Computed values

We ran r²SCAN+rVV10 on one Y atom on free-standing pristine monolayer 1T-SnS2 (remark: not checked against measurements; a lower path may be missing) and found that its barrier to pass through the sheet from its deepest site is 4.06 eV.
When an O atom (bonded to 1 In and 3 Zn at 1.98 to 2.11 Å) in a-In–Ga–Zn–O with cation ratio In:Ga:Zn = 2:1:2 (pristine, quenched model 4) is calculated with r2SCAN (remark: such values missed their lab check; a learned potential made the glass), the quadrupole coupling C_Q of ¹⁷O is -3.91 MHz and the field-gradient asymmetry η is 0.54.
When tantalum dioxide (I41/a) is calculated with RPBE//rev-vdW-DF2 (remark: not checked against measurements), the harmonic free energy of formation at 200 °C (from solid Ta and O2 gas at 1 bar) is -2.080 eV/atom, the harmonic free energy of formation at 300 °C (from solid Ta and O2 gas at 1 bar) is -2.018 eV/atom and the harmonic free energy of formation at 400 °C (from solid Ta and O2 gas at 1 bar) is -1.957 eV/atom.
We ran r²SCAN on HSE06 geometries on a V_Ge center in quartz-type germania (-3 charge state, S = 1/2, symmetry close to C1) (remark: this charge is never the stable one) and found that its net spin on all the Ge atoms is -0.01 electrons and its net spin on all the O atoms is 1.01 electrons.
We ran RPBE on rescaled rev-vdW-DF2 geometries on one N atom filling a single Al vacancy 2.1 Å beneath the Al/Ru-terminated (110) facet of RuAl (N moves off-site on relaxation) (remark: the same calculation in rev-vdW-DF2 missed its lab check on pure metals; metastable, as a structure with a displaced host atom lies over 1 eV lower) and found that its substitution energy (N taken from gaseous NH3 minus 3/2 H2, Al returned to solid Al) is 4.75 eV and its segregation energy (from the like site 4.2 Å deep, negative if this site is favored) is -0.08 eV.
When the reaction O-[C3H9Si]* + Hf(NO3)4 → O-Hf(NO3)3* + [C3H9Si]NO3 at a full inhibitor layer of (dimethylamino)trimethylsilane (bound by SiMe3(NMe2) + H* → SiC3H9* + C2H7N; 2.8 per nm²) on a-SiO2 (4.1 OH/nm²) (at a gas pressure of 10 Pa, in a 1.45 nm² simulation cell) is calculated with transition-state theory on HSE06-D3(BJ)//r²SCAN+rVV10 (remark: not checked against measurements; one patch of a glass that a learned potential made; the slab has a lower form; with estimated vibrations), the log10 of the net rate per site in s⁻¹, ignoring competing reactions (150 °C) is -23.4, the log10 of the net rate per site in s⁻¹, ignoring competing reactions (250 °C) is -19.4 and the log10 of the net rate per site in s⁻¹, ignoring competing reactions (350 °C) is -16.7.
We ran CCSD(T)//PBE0-D3(BJ) on the gas-phase reaction GaMe2Ph → GaMe2 + Ph (remark: not checked against measurements) and found that its bond dissociation enthalpy at 298 K is 371.2 kJ/mol.
When gaseous Si(NMe2)2(OH)⁺ (cation of: bis(dimethylamido)(hydroxo)silicon) is calculated with ωB97M-V//ωB97X-D3(BJ), the ground-state spin multiplicity is 1.